| compound | symmetry | case | functional | remark | result |
|---|---|---|---|---|---|
| amorphous gallium zinc oxide with an atomic Ga:Zn ratio of 5:1 | - | Ga atom (with a share of the trapped electrons; neighbours O at 1.85, 1.90 and 1.94 Å; nearest metal Ga at 2.41 Å; 1.57 Å from the defect) at an O vacancy (charge 0; the missing O was bonded to 2 Ga and 1 Zn; nearest metals Ga at 1.4 Å, Ga at 1.6 Å, Zn at 2.3 Å, Ga at 2.8 Å and Ga at 3.2 Å) | LAK ΔSCF on r2SCAN geometries | not checked against measurements; a learned potential made the glass | Ga 2p core-level shift (CLS) from the mean Ga binding energy in the pristine film -0.47 eV |
| amorphous form of Ga$_{2}$O$_{3}$ | - | Ga atom (neighbours O at 1.85, 1.87, 1.92, 2.01 and 2.04 Å; nearest metal Ga at 2.78 Å), defect-free, quenched sample 6 | HSE06 ΔSCF on r2SCAN geometries | not checked against measurements; a learned potential made the glass | Ga 2p core-level shift (CLS) from the mean Ga binding energy in the pristine film -0.30 eV |
| a-InGaZnO (In:Ga:Zn = 2:1:3) | - | Ga atom (with a share of the trapped electrons; neighbours O at 1.87, 1.90 and 1.93 Å; nearest metal Zn at 2.69 Å; 1.65 Å from the defect) at an O vacancy (charge 0; the missing O was bonded to 1 In, 1 Ga and 1 Zn; nearest metals Ga at 1.7 Å, Zn at 1.7 Å, In at 2.2 Å, In at 3.0 Å and Zn at 3.3 Å) | HSE06 ΔSCF on r2SCAN geometries | not checked against measurements; a learned potential made the glass | Ga 2p core-level shift (CLS) from the mean Ga binding energy in the pristine film -0.66 eV |
| a-InGaZnO (In:Ga:Zn = 2:1:1) | - | Ga atom (neighbours O at 1.80, 1.83, 1.86 and 1.87 Å; nearest metal Zn at 3.13 Å; 2.27 Å from the defect) at interstitial H (charge +1; as a hydroxyl; nearest metals Ga at 2.3 Å, In at 2.6 Å, In at 2.8 Å, Ga at 3.1 Å and In at 3.2 Å) | HSE06 ΔSCF on r2SCAN geometries | not checked against measurements; a learned potential made the glass; includes a lasting rearrangement of the glass; without the cell's charged background, about 0.2 eV higher per unit of positive charge | Ga 2p core-level shift (CLS) from the mean Ga binding energy in the pristine film -0.04 eV |
| amorphous SiO2 on amorphous InGaZnO4 | - | Ga atom (bonded to 4 O at 1.86 to 2.02 Å and 1 F at 1.97 Å; bonded to the added F; 2.4 Å into the amorphous InGaZnO4 from the interface) at an O vacancy with added H and F (charge +2; 2.9 Å into the amorphous InGaZnO4 from the interface) in a stack | r2SCAN ΔSCF on HSE06 geometries | atoms' shifts narrowly missed their lab check; one small model of the interface; includes a wider rearrangement of the stack | core-level shift (CLS) of Ga 2p from its mean binding energy inside the pristine (defect-free) amorphous InGaZnO$_{4}$ 1.04 eV |
| zinc-blende GaAs | F-43m | Si on As's site next to Te on As's site, charge 0, atom: Ga with 1 Si at 2.36 Å, 2 As at 2.44 Å and 1 Te at 2.71 Å, 2.4 Å from the defect | PBEsol ΔSCF on r2SCAN geometries | such values missed their lab check, which had only other elements; one k-point can split like atoms by about 0.3 eV | binding-energy shift of the Ga 2p photoemission peak from its position in the defect-free material -0.12 eV |
| Al$_{2}$O$_{3}$/cation-terminated In$_{0.5}$Ga$_{0.5}$As(001) | - | Ga atom (bonded to 1 O at 1.83 Å and 2 As at 2.45 to 2.47 Å; 3.2 Å from the defect's centre; 0.6 Å into the In0.5Ga0.5As from the interface) at an O vacancy (charge +2; 0.8 Å into the amorphous Al2O3 from the interface) in a stack | PBEsol ΔSCF on HSE06 geometries | atoms' shifts narrowly missed their lab check; one small model of the interface; the alloy is an ordered stand-in; atoms move off their sites | Ga 2p XPS peak shift towards higher binding energy from the mean peak position inside defect-free In$_{0.5}$Ga$_{0.5}$As 0.89 eV; Ga 2p initial-state shift with respect to the average binding energy in the interior of the In$_{0.5}$Ga$_{0.5}$As without the defect 0.69 eV; screening contribution to the Ga 2p core-level shift, referenced to the average inside the In$_{0.5}$Ga$_{0.5}$As without the defect 0.20 eV |
| amorphous HfO2 on amorphous InGaZn4O7 | - | Ga atom (bonded to 4 O at 1.83 to 1.88 Å; 3.4 Å from the defect's centre; 4.5 Å into the amorphous InGaZn4O7 from the interface) at N on O's site with added H (charge +6; 4.0 Å into the amorphous InGaZn4O7 from the interface) in a stack | HSE06 ΔSCF | atoms' shifts narrowly missed their lab check; one small model of the interface; includes a wider rearrangement of the stack; an unsure alignment; atoms move off their sites | XPS binding-energy shift of Ga 2p from the same atom's defect-free value 0.66 eV |
| a-InGaZnO (In:Ga:Zn = 3:2:1) | - | Ga atom (neighbours O at 1.80, 1.81, 1.91 and 2.08 Å; nearest metal Ga at 3.08 Å; 2.22 Å from the defect) at an O vacancy (charge +2; the missing O was bonded to 1 In, 1 Ga and 1 Zn; nearest metals Ga at 2.2 Å, In at 2.5 Å, Zn at 2.6 Å, In at 3.1 Å and Ga at 3.5 Å) | LAK ΔSCF on r2SCAN geometries | not checked against measurements; a learned potential made the glass; without the cell's charged background, about 0.2 eV higher per unit of positive charge | Ga 2p core-level shift (CLS) from the mean Ga binding energy in the pristine film 0.86 eV |
| amorphous In-Ga oxide (In:Ga = 1:5) | - | Ga atom (with a share of the trapped electrons; neighbours O at 1.85, 1.86 and 1.92 Å; nearest metal Ga at 2.44 Å; 4.18 Å from the defect) at interstitial H (charge -1; as a hydroxyl; nearest metals Ga at 2.6 Å, Ga at 2.6 Å, Ga at 2.7 Å, Ga at 2.8 Å and Ga at 3.0 Å) | r2SCAN ΔSCF | not checked against measurements; a learned potential made the glass; metals trap two of the electrons, and in HSE06 such forms are almost never as stable as charge +1; includes a lasting rearrangement of the glass; without the cell's charged background, about 0.2 eV higher per unit of positive charge | Ga 2p core-level shift (CLS) from the mean Ga binding energy in the pristine film -0.49 eV |
| amorphous indium gallium oxide with an atomic In:Ga ratio of 3:1 | - | Ga atom (neighbours O at 1.85, 1.87, 1.90, 2.00 and 2.03 Å; nearest metal Ga at 2.92 Å; 2.24 Å from the defect) at an O vacancy (charge +2; the missing O was bonded to 3 In and 1 Ga; nearest metals In at 2.2 Å, Ga at 2.2 Å, In at 2.3 Å, In at 2.5 Å and In at 3.3 Å) | r2SCAN ΔSCF | not checked against measurements; a learned potential made the glass; the structure isn't a minimum in HSE06; without the cell's charged background, about 0.2 eV higher per unit of positive charge | Ga 2p core-level shift (CLS) from the mean Ga binding energy in the pristine film 0.12 eV |
| a-InGaZnO (In:Ga:Zn = 1:2:1) | - | Ga atom (neighbours O at 1.95, 1.95, 1.97 and 2.11 Å; H at 1.58 Å; nearest metal Zn at 2.87 Å; 1.58 Å from the defect) at an O vacancy holding two H (charge 0; as two H on metals; the missing O was bonded to 1 In, 1 Ga and 1 Zn; nearest metals Zn at 1.8 Å, Ga at 2.1 Å, In at 2.6 Å, Ga at 3.1 Å and Ga at 3.2 Å) | HSE06 ΔSCF on r2SCAN geometries | not checked against measurements; a learned potential made the glass | Ga 2p core-level shift (CLS) from the mean Ga binding energy in the pristine film 0.04 eV |
| pseudomorphic Al$_{0.25}$Ga$_{0.75}$N layer on a GaN(0001) substrate | - | Ga atom (bonded to 1 H at 1.83 Å and 4 N at 1.97 to 2.03 Å; bonded to the added H; 6.1 Å into the GaN from the interface at the Ga face (0001) of GaN) at interstitial H (charge -1; 5.5 Å into the GaN from the interface at the Ga face (0001) of GaN) in a stack | PBEsol ΔSCF on HSE06 geometries | atoms' shifts narrowly missed their lab check; one small model of the interface; the alloy is an ordered stand-in | Ga 2p XPS peak shift towards higher binding energy from the mean peak position inside defect-free GaN -0.67 eV; Ga 2p initial-state shift with respect to the average binding energy in the interior of the GaN without the defect -0.65 eV |
| zinc-blende SiGe | F$\bar{4}$3m, #216 | defect pair of a gallium-for-silicon substitution and a phosphorus-for-germanium substitution, an ordered alloy, charge 0, atom: Ga with 3 Ge at 2.42 to 2.43 Å and 1 P at 2.44 Å, part of the defect | HSE06 ΔSCF on r2SCAN geometries | such values missed their lab check, which had only other elements; one k-point can split like atoms by about 0.3 eV | ΔE$_{B}$(Ga 2p) relative to Ga_Si (q = -1) 0.67 eV |
| a-InGaZnO (In:Ga:Zn = 10:1:1) | - | Ga atom (neighbours O at 1.92, 1.95, 1.99 and 2.00 Å; H at 1.63 Å; nearest metal In at 3.23 Å; 1.63 Å from the defect) at interstitial H (charge -1; as H on metal; nearest metals Ga at 1.6 Å, In at 2.9 Å, In at 3.1 Å, Zn at 3.2 Å and In at 3.3 Å) | HSE06 ΔSCF on r2SCAN geometries | not checked against measurements; a learned potential made the glass; the structure isn't a minimum in HSE06; usually not the lowest form at this charge; without the cell's charged background, about 0.2 eV higher per unit of positive charge | Ga 2p core-level shift (CLS) from the mean Ga binding energy in the pristine film -0.24 eV |
| amorphous indium gallium oxide with an atomic In:Ga ratio of 1:2 | - | Ga atom (with a share of the trapped electrons; neighbours O at 1.89, 1.90 and 1.90 Å; nearest metal In at 2.70 Å; 1.47 Å from the defect) at an O vacancy (charge 0; the missing O was bonded to 1 In and 2 Ga; nearest metals Ga at 1.5 Å, In at 1.5 Å, Ga at 2.5 Å, Ga at 3.3 Å and In at 3.4 Å) | HSE06 ΔSCF on r2SCAN geometries | not checked against measurements; a learned potential made the glass | Ga 2p core-level shift (CLS) from the mean Ga binding energy in the pristine film -0.61 eV |
| amorphous indium gallium oxide with an atomic In:Ga ratio of 1:1 | - | metal with a share of the trapped electrons at an O vacancy holding one H (charge -1; with two electrons trapped on metals) | LAK ΔSCF on r2SCAN geometries | not checked against measurements; a learned potential made the glass; without the cell's charged background, about 0.2 eV higher per unit of positive charge; some sites may ionize in a larger cell; some sites aren't minima in HSE06; some sites include a lasting rearrangement of the glass; most sites are probably less stable than at charge +1 | mean Ga 2p core-level binding-energy shift over 24 Ga sites (relative to the Ga mean in the defect-free film) -0.57 eV; Ga 2p CLS (min. of 24 Ga sites, site BE minus average Ga BE in the defect-free film) -1.24 eV; Ga 2p core-level shift (CLS) from the mean Ga 2p BE of the defect-free film, maximum across the 24 sites that are Ga 0.16 eV; ΔE$_{B}$(Ga 2p) relative to the Ga average in the defect-free film (mean of the 15 sites coordinated to 3 O) -0.51 eV; ΔE$_{B}$(Ga 2p) relative to the Ga average in the defect-free film (mean of the 6 sites coordinated to 4 O) -0.77 eV; mean In 3d core-level binding-energy shift over 36 In sites (relative to the In mean in the defect-free film) -0.47 eV |
| a-InGaZnO (In:Ga:Zn = 5:1:6) | - | Ga atom (with a share of the trapped electrons; neighbours O at 1.88, 1.91, 2.04 and 2.12 Å; nearest metal In at 2.75 Å; 2.75 Å from the defect) at interstitial H (charge -1; as a hydroxyl; nearest metals Zn at 2.4 Å, Zn at 2.4 Å, Zn at 2.4 Å, Ga at 2.6 Å and In at 2.7 Å) | r2SCAN ΔSCF | not checked against measurements; a learned potential made the glass; it may ionize in a larger cell; metals trap two of the electrons, and in HSE06 such forms are almost never as stable as charge +1; includes a lasting rearrangement of the glass; without the cell's charged background, about 0.2 eV higher per unit of positive charge | Ga 2p core-level shift (CLS) from the mean Ga binding energy in the pristine film -1.07 eV |
| amorphous Ga-Zn oxide (Ga:Zn = 2:1) | - | Ga atom (with a share of the trapped electrons; neighbours O at 1.84, 1.86 and 2.03 Å; nearest metal Ga at 2.37 Å; 1.58 Å from the defect) at an O vacancy (charge 0; the missing O was bonded to 3 Ga; nearest metals Ga at 1.6 Å, Ga at 1.7 Å, Zn at 3.4 Å, Zn at 3.4 Å and Ga at 3.5 Å) | HSE06 ΔSCF on r2SCAN geometries | not checked against measurements; a learned potential made the glass; includes a lasting rearrangement of the glass | Ga 2p core-level shift (CLS) from the mean Ga binding energy in the pristine film -0.33 eV |
| a-InGaZnO (In:Ga:Zn = 2:3:1) | - | Ga atom (neighbours O at 1.86, 1.86, 1.91 and 2.11 Å; H at 1.63 Å; nearest metal Zn at 2.97 Å; 1.63 Å from the defect) at an O vacancy holding one H (charge -1; as H on metal; the missing O was bonded to 1 In, 2 Ga and 1 Zn; nearest metals Ga at 1.6 Å, Ga at 1.8 Å, Zn at 2.5 Å, In at 2.8 Å and Ga at 3.3 Å) | LAK ΔSCF on r2SCAN geometries | not checked against measurements; a learned potential made the glass; metals trap two of the electrons, and in HSE06 such forms are almost never as stable as charge +1; without the cell's charged background, about 0.2 eV higher per unit of positive charge | Ga 2p core-level shift (CLS) from the mean Ga binding energy in the pristine film -0.62 eV |
| a-InGaZnO (In:Ga:Zn = 2:1:2) | - | Ga atom (neighbours O at 1.90, 1.91, 1.93, 1.94 and 2.04 Å; nearest metal Zn at 3.06 Å), defect-free, quenched sample 7 | LAK ΔSCF on r2SCAN geometries | not checked against measurements; a learned potential made the glass | Ga 2p core-level shift (CLS) from the mean Ga binding energy in the pristine film -0.37 eV |
| amorphous gallium zinc oxide with an atomic Ga:Zn ratio of 1:1 | - | Ga atom (with a share of the trapped electrons; neighbours O at 1.85, 1.87 and 2.02 Å; nearest metal Ga at 2.55 Å; 1.7 Å from the defect) at an O vacancy (charge 0; the missing O was bonded to 2 Ga and 1 Zn; nearest metals Ga at 1.5 Å, Ga at 1.7 Å, Ga at 3.5 Å, Ga at 3.6 Å and Zn at 3.6 Å) | LAK ΔSCF on r2SCAN geometries | not checked against measurements; a learned potential made the glass; includes a lasting rearrangement of the glass | Ga 2p core-level shift (CLS) from the mean Ga binding energy in the pristine film 0.13 eV |
| wurtzite GaN | P6$_{3}$mc, #186 | osmium-for-gallium substitution, charge +1, atom: Ga with 4 N at 1.93 to 1.98 Å, 3.2 Å from the defect | PBEsol ΔSCF on r2SCAN geometries | such values missed their lab check, which had only other elements | binding-energy shift of the Ga 2p photoemission peak from its position in the defect-free material 0.37 eV |
| amorphous form of InGaZnO$_{4}$ | - | Ga atom (with a share of the trapped electrons; neighbours O at 1.83, 1.86 and 1.87 Å; nearest metal In at 2.75 Å; 1.43 Å from the defect) at an O vacancy with one H 4.0 Å away (charge -1; as H on metal; the missing O was bonded to 1 In, 1 Ga and 1 Zn; the metals nearest to the vacant site are Ga at 1.4 Å, In at 1.7 Å, Zn at 2.2 Å, Zn at 3.3 Å and In at 3.5 Å) | LAK ΔSCF on r2SCAN geometries | not checked against measurements; a learned potential made the glass; metals trap two of the electrons, and in HSE06 such forms are almost never as stable as charge +1; without the cell's charged background, about 0.2 eV higher per unit of positive charge | Ga 2p core-level shift (CLS) from the mean Ga binding energy in the pristine film -0.55 eV |
| amorphous gallium zinc oxide with an atomic Ga:Zn ratio of 1:2 | - | Ga atom (neighbours O at 1.83, 1.84, 1.87 and 1.89 Å; nearest metal Zn at 3.08 Å; 1.97 Å from the defect) at an O vacancy (charge +2; the missing O was bonded to 1 Ga and 2 Zn; nearest metals Zn at 2.0 Å, Ga at 2.0 Å, Zn at 2.2 Å, Ga at 3.2 Å and Zn at 3.2 Å) | LAK ΔSCF on r2SCAN geometries | not checked against measurements; a learned potential made the glass; includes a lasting rearrangement of the glass; without the cell's charged background, about 0.2 eV higher per unit of positive charge | Ga 2p core-level shift (CLS) from the mean Ga binding energy in the pristine film 0.30 eV |
| a-InGaZnO (In:Ga:Zn = 1:4:1) | - | Ga atom (neighbours O at 1.80, 1.86, 1.86 and 1.87 Å; nearest metal Ga at 3.11 Å; 2.56 Å from the defect) at an O vacancy (charge +2; the missing O was bonded to 1 In and 2 Ga; nearest metals Ga at 2.6 Å, In at 2.6 Å, Ga at 2.8 Å, Ga at 3.0 Å and Ga at 3.2 Å) | HSE06 ΔSCF on r2SCAN geometries | not checked against measurements; a learned potential made the glass; without the cell's charged background, about 0.2 eV higher per unit of positive charge | Ga 2p core-level shift (CLS) from the mean Ga binding energy in the pristine film 0.07 eV |
| amorphous Al$_{2}$O$_{3}$/amorphous InGaZnO$_{4}$ heterostructure | - | Ga atom (bonded to 3 O at 1.77 to 1.86 Å and 1 N at 2.10 Å; bonded to the added N; 4.2 Å into the amorphous InGaZnO4 from the interface) at an O vacancy with added N (charge +5; 3.5 Å into the amorphous InGaZnO4 from the interface) in a stack | r2SCAN ΔSCF on HSE06 geometries | atoms' shifts narrowly missed their lab check; one small model of the interface; includes a wider rearrangement of the stack; an unsure alignment; atoms move off their sites; the defect has rebonded away from its first site; a final state kept from drawing electrons into an empty level | XPS binding-energy shift of Ga 2p from the same atom's defect-free value 1.07 eV |
| GaN(0001)–Al$_{2}$O$_{3}$ interface structure | - | Ga atom (bonded to 1 O at 1.93 Å and 3 N at 1.93 to 1.95 Å; bonded to the added O; 1.6 Å into the GaN from the interface at the N face (000-1) of GaN) at an N dangling bond (backed by three Ga) with O in place of the N (charge 0; 1.2 Å into the GaN from the interface at the N face (000-1) of GaN) in a stack | PBEsol ΔSCF on HSE06 geometries | atoms' shifts narrowly missed their lab check; one small model of the interface; the glass has partly ordered | XPS binding-energy shift of Ga 2p from the same atom's defect-free value 0.16 eV; initial-state component of the Ga 2p CLS vs. the same atom in the defect-free cell 0.06 eV; final-state (screening) contribution to the Ga 2p binding energy shift relative to the same atom in the defect-free structure 0.10 eV |
| a-InGaZnO (In:Ga:Zn = 4:1:1) | - | Ga atom (with a share of the trapped electrons; neighbours O at 1.88, 1.88 and 1.90 Å; nearest metal In at 2.68 Å; 1.61 Å from the defect) at an O vacancy holding one H (charge -1; as H on metal; the missing O was bonded to 1 In and 2 Ga; nearest metals Ga at 1.6 Å, In at 1.7 Å, Ga at 2.1 Å, In at 3.5 Å and In at 3.6 Å) | r2SCAN ΔSCF | not checked against measurements; a learned potential made the glass; it may ionize in a larger cell; metals trap two of the electrons, and in HSE06 such forms are almost never as stable as charge +1; without the cell's charged background, about 0.2 eV higher per unit of positive charge | Ga 2p core-level shift (CLS) from the mean Ga binding energy in the pristine film -0.56 eV |
| a-InGaZnO (In:Ga:Zn = 1:1:4) | - | Ga atom (neighbours O at 1.83, 1.85 and 1.88 Å; H at 1.63 Å; nearest metal Zn at 2.96 Å; 1.63 Å from the defect) at an O vacancy holding two H (charge +2; as one H on metal and a hydroxyl; the missing O was bonded to 1 In, 1 Ga and 2 Zn; nearest metals Ga at 1.9 Å, Zn at 2.0 Å, In at 2.6 Å, Ga at 3.3 Å and Zn at 3.5 Å) | r2SCAN ΔSCF | not checked against measurements; a learned potential made the glass; the structure isn't a minimum in HSE06; without the cell's charged background, about 0.2 eV higher per unit of positive charge | Ga 2p core-level shift (CLS) from the mean Ga binding energy in the pristine film 0.42 eV |
| pseudomorphic Al$_{0.25}$Ga$_{0.75}$As layer on a GaAs(001) substrate | - | Ga atom (bonded to 1 Ga at 2.37 Å and 3 As at 2.48 to 2.50 Å; bonded to the added Ga; 6.3 Å into the Al0.25Ga0.75As from the interface) at Ga on As's site (charge -2; 5.0 Å into the Al0.25Ga0.75As from the interface) in a stack | r2SCAN ΔSCF on HSE06 geometries | atoms' shifts narrowly missed their lab check; one small model of the interface; the alloy is an ordered stand-in; includes this model's interface dipole | Ga 2p XPS peak shift towards higher binding energy from the mean peak position inside defect-free GaAs -1.20 eV |
| GaN capped with SiO$_{2}$ on its polar surfaces | - | Ga atom (bonded to 3 N at 2.01 to 2.04 Å and 1 Si at 2.48 Å; 1.8 Å from the defect's centre; 0.5 Å into the GaN from the interface at the Ga face (0001) of GaN) at an O vacancy (charge 0; 0.7 Å into the amorphous SiO2 from the interface at the Ga face (0001) of GaN) in a stack | r2SCAN ΔSCF on HSE06 geometries | atoms' shifts narrowly missed their lab check; one small model of the interface | Ga 2p XPS peak shift towards higher binding energy from the mean peak position inside defect-free GaN -0.39 eV |